Calculated properties

* PbBi2Se4 (R-3m), wavelength: 780, thickness: 2500, diameter: 30, bias: 5, gap: HSE06, bands: semilocal, permittivity: 33.3: HSE06, with r²SCAN's spin-orbit correction (remark: with an input set by hand) calculated bandgap of the photodiode absorber 0.27 eV
* PtIn₆Ge₂O₉ (Fm3̄m, #225): hybrid DFT (HSE06) calculated band-gap energy 2.62 eV
* Sc3Zr2In3 (P63/mcm): DFT (r2SCAN) E_form -0.39 eV/atom
* Ca₂Ge₃O₈ (C2/m, #12): DFT (r2SCAN) (remark: without LO-TO splitting) highest phonon wavenumber at q = 0 (without LO–TO splitting) 705 1/cm
* pyrite-type CdSe₂ (Pa3̄, #205): r²SCAN+rVV10 r2SCAN-BTE κl ∥ a at 300 K 1.71 W/m·K, κL along b at 300 K (r2SCAN, phonon BTE) 1.71 W/m·K, lattice contribution to the c-axis thermal conductivity at 300 K from Boltzmann transport theory at the r2SCAN level 1.71 W/m·K, phonon mean-free-path at a normalised accumulated thermal conductivity of 0.5 at 300 K (Peierls–Boltzmann equation, r²SCAN) 25.3 nm, average lattice thermal conductivity κL at 300 K without isotope scattering (Boltzmann transport equation, r2SCAN) 1.71 W/m·K, proportion of heat-carrying phonon scattering due to four-phonon interactions in an r2SCAN BTE calculation at 300 K 11.1 %
* FeCo₃Al₂ (P3̄m1, #164): Meep, on r²SCAN+rVV10 wire-grid PER at 193 nm 26.2 dB, wire-grid transmittance T at λ = 193 nm 28 %
* Sm2MgS4 (Fd-3m): r²SCAN+rVV10 r2SCAN-BTE κl ∥ a at 300 K 5.79 W/m·K, κL along b at 300 K (r2SCAN, phonon BTE) 5.79 W/m·K, lattice contribution to the c-axis thermal conductivity at 300 K from Boltzmann transport theory at the r2SCAN level 5.79 W/m·K, phonon mean-free-path at a normalised accumulated thermal conductivity of 0.5 at 300 K (Peierls–Boltzmann equation, r²SCAN) 78.0 nm, average lattice thermal conductivity κL at 300 K without isotope scattering (Boltzmann transport equation, r2SCAN) 5.93 W/m·K, proportion of heat-carrying phonon scattering due to four-phonon interactions in an r2SCAN BTE calculation at 300 K 10.6 %
* Pr₅Co₂B₆ (R3̄m, #166): DFT (r2SCAN) (remark: 4f levels left out) calculated band-gap energy 0.00 eV
* perovskite KVF3 (Pm-3m): hybrid DFT (HSE06) calculated minimum vertical gap between the valence and conduction bands 3.88 eV
* NaMg₄Ga (Pmma, #51), (101) slab: DFT (r2SCAN) E_surf 0.60 J/m2
* HfSeS (P3m1, #156): HSE06+D3 atomic volume 22.5 Å³ per atom
* Cu₂MnSn (Fm3̄m, #225): DFT (r2SCAN) shear modulus G 31 GPa, elastic modulus 84 GPa